DFT results

r2SCAN meta-GGA gives ZnCaSr2Ba [P4/mmm] a magnetic moment per atom of 0.02 μ_B/atom.
HSE06 hybrid DFT predicts that Fe3Cm(BO3)4 [R32] has a max abs(m_Cm) within atomic spheres of 6.49 μB and a magnitude of the largest Fe magnetic moment within atomic spheres of 4.07 μB.
r2SCAN meta-GGA gives PdIrRhTa [Pmmm] (remark: metallic, and in good metals electrons carry most of the heat) a bulk/shear modulus ratio of 2.00, a P-wave velocity V_P of 5.40 km s⁻¹, a transverse speed of sound of 2.96 km s⁻¹, an average sound speed v_avg of 3.30 km s⁻¹, a T_Debye of 400 K and a minimal lattice thermal conductivity (k_min) of 1.0 W/(m·K).
r2SCAN meta-GGA predicts that Ba2BiCu2S5 [C2/m] has an average volume per atom of 23.7 Å³/atom.
r2SCAN+rVV10 predicts that InCuCl4 [I-4] has an energy separation between the two highest valence bands of 0.00 eV.
r2SCAN+rVV10 predicts that ZnCuCaSr [R3m] has a V_zz(Sr) of -1.40 ×10²¹ V/m², a Sr-site field-gradient asymmetry parameter of 0.00, a Sr quadrupolar coupling constant C_Q (absolute value) of 10.3 MHz, a frequency of the uppermost Sr NQR line of 1.72 MHz, a V_zz(Ca) of 0.44 ×10²¹ V/m² and a Ca-site field-gradient asymmetry parameter of 0.00.
r2SCAN meta-GGA predicts that AuPt3Ca4 [Pmm2] has a real part of the relative permittivity at 633 nm of 4.2 and an optical dielectric constant (imaginary part, 633 nm) of 17.
r2SCAN meta-GGA predicts that Ca4Cd3In [I4/mmm] has an occupation n_4d per Cd atom of 10, a centre of gravity of the occupied Cd 4d states with respect to the Fermi energy of -8.92 eV, an occupation n_5s per In atom of 1.7, a centre of gravity of the occupied In 5s states with respect to the Fermi energy of -5.20 eV, an occupation n_5p per In atom of 3.6 and a centre of gravity of the occupied In 5p states with respect to the Fermi energy of -1.28 eV.
r2SCAN+rVV10 predicts that Cd3SeS2 [Fdd2] has a hole eff. mass (a direction) of 0.73 mₑ, a m_h* along c of 0.86 mₑ and an effective hole mass parallel to b of 0.99 mₑ.
r2SCAN meta-GGA gives Ga3Nb12Si [Pmmm] an average volume per atom of 17.0 Å³/atom.
r2SCAN meta-GGA gives BiRu2Sc [Fm-3m] a ⟨q_Bader⟩(Sc) of 1.50 e, a ⟨q_Bader⟩(Ru) of -0.83 e and a ⟨q_Bader⟩(Bi) of 0.15 e.
r2SCAN meta-GGA predicts that LiMg3Zn [Cmcm] has a ΔH_f of -0.10 eV/atom.